O-doped AlN (P63mc, 1.39% of N sites substituted, 6.7×10²⁰ cm⁻³), neutral dopants in a periodic supercell, undoped r2SCAN lattice parameters, without SOC by LAK on r2SCAN geometries (remark: not checked against measurements) → rms electron–impurity matrix element times supercell volume at momentum transfer 0.42 Å⁻¹, 0.50 eV from the band edge 270 eV Å³
tetragonal P42/nmc ZrO₂ co-doped with Al on 6.25% of cation sites and H on 3.12% of anion sites, cell and ions relaxed to zero stress, single Zr₃₀Al₂O₆₂H₂ SQS cell by LDA (remark: the same calculation in r2SCAN+rVV10 missed its lab check) → tr(ε^S)/3 (static, relative) 36.0, minimum principal value of the static relative permittivity tensor at fixed strain 20.6, intermediate principal static κ at fixed strain 38.8, ε_max^S (static, largest principal value) 48.6
P42/nmc-phase HfO₂ with 3.12% Mg cation substitution, charge-compensated by vacancies on 1.56% of O sites, plus uncompensated vacancies on another 1.56% of O sites, cell and ions relaxed to zero stress, single Hf₃₁MgO₆₂ SQS cell by r2SCAN+rVV10 (remark: the tetragonal cell is distorted, and is tetragonal only on average) → density (ρ) 10.342 g/cm^3
orthorhombic HfO₂ [Pca2₁, orthorhombic], Ta–H defect pair (Ta_Hf–Hᵢ), charge -3, C1 symmetry, local vibrational mode: the 3rd highest of 3 by HSE06 at r2SCAN's lattice (remark: its lab check passed, but had no case like this; may lie within the host's longitudinal optical band) → harmonic frequency ω 806 cm⁻¹
amorphous Ga-Zn-O with Ga:Zn = 5:1, H atom (of a hydroxyl; nearest O at 0.963 and 2.45 Å; its O has Ga at 1.92 Å (which has 5 O), Zn at 2.04 Å (5 O)) at interstitial H (charge -1; as a hydroxyl; nearest metals Zn at 2.5 Å, Ga at 2.5 Å, Ga at 2.5 Å, Ga at 2.6 Å and Ga at 2.8 Å) by r²SCAN (remark: such values missed their lab check, which had only other elements; a learned potential made the glass; metals trap two of the electrons; includes a lasting rearrangement of the glass) → quadrupolar coupling C_Q(²H) 0.310 MHz, η (EFG) 0.04
amorphous In-Zn oxide (In:Zn = 1:3), Zn atom (neighbours O at 1.97, 2.00 and 2.09 Å; H at 1.67 Å; nearest metal Zn at 2.88 Å; 1.67 Å from the defect) at an O vacancy with one H 2.2 Å away (charge -1; as H on metal; the missing O was bonded to 1 In and 3 Zn; the metals nearest to the vacant site are Zn at 1.6 Å, In at 1.9 Å, Zn at 2.1 Å, Zn at 2.2 Å and Zn at 3.2 Å) by LAK on r2SCAN geometries (remark: such values missed their lab check; a learned potential made the glass; the structure isn't a minimum in HSE06; it may ionize in a larger cell; metals trap two of the electrons, and in HSE06 such forms are almost never as stable as charge +1) → nuclear quadrupole coupling constant C_Q of ⁶⁷Zn 22.4 MHz, η (EFG) 0.73
amorphous indium gallium zinc oxide with an atomic ratio of In:Ga:Zn = 1:3:6, O atom (bonded to 1 In, 2 Ga and 1 Zn at 1.88 to 2.23 Å), melt-quench model no. 6, without defects by LAK on r2SCAN geometries (remark: such values missed their lab check; a learned potential made the glass) → NQCC C_Q for ¹⁷O -1.55 MHz
GaSb, H in an interstitial position (Hᵢ), q = +1, without phonon-carrier scattering by PBEsol (partly with r2SCAN force constants) + T-matrix and Boltzmann transport (remark: the same calculation in r2SCAN missed its lab check on dopants that give free carriers; the defect's scattering is probably a little low; the host's gap nearly or wholly closes in this functional; rough, as an atom is too loosely held to be harmonic) → defect density required to reduce the lattice thermal conductivity by 10% at 300 K 8e+18 cm^-3, defect density required to reduce the lattice thermal conductivity by 50% at 300 K 1.8e+20 cm^-3
Si(110), with one F on each top Si atom, etch step (*Si)SiF3 + Br(g) → *Si• + SiBrF3(g) (Br• breaking the last Si-Si back bond; once the site has reacted with 2 F2), 1.25 nm² cell by transition-state theory on rev-vdW-DF2//r2SCAN+rVV10 (remark: r2SCAN+rVV10 missed its lab check on barriers; a lower path may exist; semilocal DFT tends to lower or remove radicals' barriers; without the halogen atom's spin-orbit coupling) → log10 of the reaction rate per free site (s⁻¹) from the gas at 1 Torr and 25 °C 1.7, log10 of the reaction rate per free site (s⁻¹) from the gas at 1 Torr and 250 °C 2.8, log10 of the reaction rate per free site (s⁻¹) from the gas at 1 Torr and 600 °C 3.4
Zr(cyclo[C(CH3)CHCCHCH]) adsorbed on Al-terminated D023-ZrAl3(110) by RPBE//rev-vdW-DF2 (remark: the same calculation in rev-vdW-DF2 missed its lab check) → E_f [reference phases: Zr(s), CH₄(g), H₂(g)] 6.04 eV
one Cd atom on a free-standing octahedral (1T) PtS₂ monolayer missing one S atom from the upper face and a nearest S atom from the lower face by HSE06+rVV10 on r2SCAN+rVV10 geometries (remark: not checked against measurements; the empty opening is metastable; assumes that the spin changes freely) → activation energy for penetration of the sheet from the site where it lands 1.49 eV, energy barrier for passing through the monolayer from its lowest-energy site 1.48 eV
bare α-MoO3(010), ligand transfer O* + SOBr2 → O-SOBr* + Br*, which hands Br to a top Mo atom (originally bonded to 6 O), 1.29 nm² cell by r2SCAN+rVV10 (remark: the slab may be too thin) → ZPE correction to Ea (from the adsorbed state) -0.01 eV, zero-point contribution to the energy of the transition state above the separated reactants 0.01 eV, ZPE correction to the adsorption energy before reaction 0.02 eV, reaction ZPE change, ΔZPE_rxn (product minus separated reactants) 0.03 eV